Simulation summary

compound; system; functional; remark; result
otherwise bare InN(10-10); "reaction C2H5* → H* + C2H4(g) (β-hydride elimination; the group's β H atom goes to a surface N atom that is three or more bonds from its site) at two bonded surface atoms (In-C2H5 and N-H), 1.61 nm² cell"; rev-vdW-DF2//r2SCAN+rVV10; not checked against measurements; "ΔE_rxn (separated products) 0.36 eV; ΔEr to the adsorbed product state, prior to desorption -0.11 eV; energy cost of desorbing the gaseous product from the surface 0.48 eV"
clean Si0.5Ge0.5(001)-(2×1) surface, pseudomorphically strained to Si (−2.0% strain); reaction Se (adatom) + Si (top layer) → Se (top layer) + Si (adatom) (an adatom's exchange into the top layer), 2.36 nm² cell; RPBE//r2SCAN+rVV10; "not checked against measurements; one random arrangement of the alloy"; reaction energy, E(products) − E(reactants) 0.39 eV
reaction Ru(cymene)(chd)* → Ru(cyclo[C(C(CH3)2)CHCHC(CH3)CHCH])(chd)* + H* on Ru(10-11); chd: 1,3-cyclohexadiene, cymene: p-cymene; rev-vdW-DF2; "this method puts whole depositions too far uphill; an adsorbate's ring lies on the surface, and has nearly left its metal"; energy of reaction with all species adsorbed separately -3.59 eV
fluorine-passivated β-Ga2O3(010) with 11.6 fluorine atoms per nm²; ligand transfer F* + CH3COCl → Cl* + CH3COF, which hands Cl to a top Ga atom (originally bonded to 3 F and 2 O), 1.37 nm² cell; RPBE//r2SCAN+rVV10; "not checked against measurements; the ligand ends on another atom; the surface is metastable, as it has a lower form"; energy change from the most tightly bound state found to the separated products 0.05 eV
bare InAs(110) surface; "etch step (*AsF)(*F)2InF → the surface without it + InF3(g) (InF3 leaving; once the site has reacted with 3 F2), 1.57 nm² cell"; ωB97M-V//r2SCAN+rVV10; "not checked against measurements; it's only for a move to another site"; reaction energy with the products still adsorbed 0.00 eV
bare bixbyite In2O3(111); "etch step (*Cl)2(*O)2(*OH)InCl → the surface without it + InCl3(g) (InCl3 leaving; once the site has reacted with 3 HCl), 1.78 nm² cell"; HSE06-D3(BJ)//r2SCAN+rVV10; "not checked against measurements; other bonds change too"; "ΔE_rxn (to separated products) 2.99 eV; energy required to desorb the volatile reaction product 2.87 eV"
the reaction SiH2F2* → SiHF2* + H* on Si-terminated Mo5Si3(110); -; RPBE//rev-vdW-DF2; not checked against measurements; energy of reaction with all species adsorbed separately -0.68 eV
fluorinated silicate glass (SiOF) containing 7 at.% F (Si36F8O68 cell); reaction Si-F + H2S → Si-SH + HF of one molecule with one Si-F bond, at one 1.58 Å bond picked as typical, with the attacked Si bonded to F at 1.58, O at 1.60, O at 1.60 and O at 1.62 Å, and the leaving F to 1 Si; PBE0-D3(BJ) on r2SCAN+rVV10 geometries; "the same calculation in r2SCAN+rVV10 missed its lab check on reaction energies; the glass is a bond-switching model"; ΔEr (free gas + empty glass → reacted glass + free gaseous byproduct, < 0 if favorable) 0.82 eV
cyclo[C(CH3)(O)CHCHCHCH]_ad → CH3C(O)CHCHCHCH_ad on the (111) surface of Pt; -; rev-vdW-DF2; not checked against measurements; energy of reaction with all species adsorbed separately -0.28 eV
SiH3CH3_ads → CH3_ads + SiH3_ads on the Ni/Si-terminated (111) face of NiSi (areal density of preadsorbed Si = 2.6 nm⁻²); 1.16 nm² cell; optB88-vdW//rev-vdW-DF2; not checked against measurements; energy of reaction with all species adsorbed separately -0.74 eV
CH(a) → C(a) + H(a) over the Si/Ti-terminated Ti5Si3(0001) facet; -; r2SCAN+rVV10//rev-vdW-DF2; "not checked against measurements; run without spin, with rev-vdW-DF2's change with spin added; the program warned about an electronic state; an adsorbed atom has sunk below the surface"; energy of reaction with all species adsorbed separately -3.15 eV
decomposition of surface-bound O2 to 2 surface-bound oxygen atoms on Ir(111) already carrying 7.8 Cl per nm²; 1.03 nm² cell; RPBE//rev-vdW-DF2; "not checked against measurements; the layer rearranges into a higher form than its reference, and a lower one may exist; the search may have missed a lower arrangement of the layer"; energy of reaction with all species adsorbed separately -0.89 eV